Q: What does HISS give for trimanganese silicide (Mn<sub>3</sub>Si) (#221) (keeping the Mn<sub>3</sub>Ge lattice)?
A: The magnetic moment is 3.38 μ_B/atom.

Task: estimate the hybrid DFT (HSE06) result for Cd<sub>3</sub>Pt<sub>2</sub> (#164).
Answer: lowest q = 0 optical phonon frequency ν<sub>opt</sub> (minus sign if imaginary) 75.82 cm⁻¹

Q: What does TM give for BaBiBO4 (C2/m)?
A: The effective mass of electrons is 0.79 mₑ.

Q: What does WC give for BeZnTe2 (R3m) (+2.4% biaxial strain in the (0001) plane)?
A: The calculated band gap is 1.71 eV.

Q: What does MS1 give for MgZn2O3 (I-4m2) (-2% biaxial strain in the (001) plane)?
A: The E<sub>strain</sub> is 3.329 meV atom⁻¹ and the average of the two in-plane principal stresses (tension taken as positive) is -2.058 GPa.

Q: What does DFT (PBEsol) give for AlBa<sub>2</sub>O<sub>5</sub>Sc (#74)?
A: The effective mass of electrons is 0.57 mₑ.

Task: estimate the GW (G₀W₀@r2SCAN) result for In3GaP3As (Amm2).
Answer: calculated band gap 1.25 eV

Q: What does vdW-DF3-opt1 give for Cs3RbTe2 (P-4m2)?
A: The elastic-constant Debye temperature T<sub>D</sub> is 91.61 K.

Task: estimate the SevenNet-0+D3(BJ) (machine-learned potential) result for As<sub>6</sub>In<sub>7</sub>P (#160) (uniaxially strained by +2% along [11-20], zero transverse strain).
Answer: lowest q = 0 optical phonon frequency ν<sub>opt</sub> (minus sign if imaginary) 22.77 cm⁻¹

Task: estimate the DFT (r2SCAN) result for In<sub>2</sub>N<sub>5</sub>Sc<sub>2</sub>Y (#8).
Answer: formation energy from the elements -1.21 eV/atom

Q: What does evGW0@r2SCAN give for La<sub>4</sub>O<sub>2</sub>S<sub>3</sub>Te (#8)?
A: The calculated band gap is 1.94 eV.

Task: estimate the DFT (r2SCAN) result for AuCuK<sub>2</sub>S<sub>2</sub> (#12) (keeping the K<sub>2</sub>AuCuSe<sub>2</sub> lattice).
Answer: static relative permittivity 10.7